Simulation summary

- Au4AgSn (C2/m), (010) face, 13.2 Å thick layer: mBEEF theoretical Eg 0.00 eV
- Ge2As2Te5 (P-3m1), Cd substitutional on Ge, 25% Cd-doped: r2SCAN+rVV10 unit-cell edge length a 4.136 Å, c-axis lattice parameter 16.76 Å, ⟨d⟩ from the doped site to its 6 NNs 2.987 Å, atomic volume change ΔΩ/Ω0 0.303 %
- Au8AgZn6 (R-3), (10-11) face, 11.9 Å thick layer: HSE12s theoretical Eg 0.00 eV
- Fr2TlRhF6 (Fm-3m), (110) surface, 6.5 Å film: DFT (PBEsol) CBM depth below vacuum 2.73 eV
- YTaCo4B4 (P4/mmm), neutral Ta vacancy defect, 40-atom host supercell, chemical potentials taken from the elemental phases: HSE06 hybrid DFT (remark: doubtful: it includes the strain energy of another functional's geometry) E_f 4.62 eV
- La2YGaN (P4/mmm): HSE06 hybrid DFT density of states within about 0.4 eV of the Fermi energy 0.372 states/eV per atom
- Ca8As5Se (I-4): SG4 density of states within about 0.4 eV of the Fermi energy 0.481 states/eV per atom
- α-boron, substitutional Te (6-fold site), 1 in every 48 substituted: r2SCAN meta-GGA unit-cell edge length a 4.980 Å, c-axis lattice parameter 12.71 Å, ⟨d⟩ from the doped site to its 6 NNs 2.215 Å, atomic volume change ΔΩ/Ω0 5.995 %
- Sr2CaGa2Ge2 (Immm), (010) face, 6.9 Å thick layer: DFT (PBEsol) surface energy per unit area 0.94 J m-2
- ScPd2Cu (I4/mmm), (100) face, 10.1 Å thick layer: HSE06 hybrid DFT E_vac − EF 3.75 eV
- Sr5Zn2 (C2/c): r2SCAN meta-GGA enthalpy of formation -0.09 eV per atom
- YPd3Au4 (Immm): vdW-DF-cx density of states within about 0.2 eV of the Fermi energy 0.374 states/eV per atom
- CsGaBr4 (cesium tetrabromogallate) (Pnma), neutral Cs vacancy defect, 24-atom host supercell, chemical potentials taken from the elemental phases: r2SCAN meta-GGA (remark: doubtful: it includes the strain energy of another functional's geometry) E_f 5.73 eV
- Na2CdSiSe4 (I-42m): HISS average electron effective mass 0.22 m0
- K2CN2 (potassium cyanamide) (C2/m), (100) face, 8.1 Å thick layer: HISS (remark: doubtful: it includes the strain energy of another functional's geometry) surface energy per unit area 0.51 J m-2
- HgSnBi2 (Fm-3m), Al substitutional on Sn, 1 in every 8 substituted: r2SCAN meta-GGA unit-cell edge length a 7.729 Å, ⟨d⟩ from the doped site to its 8 NNs 2.957 Å, atomic volume change ΔΩ/Ω0 0.211 %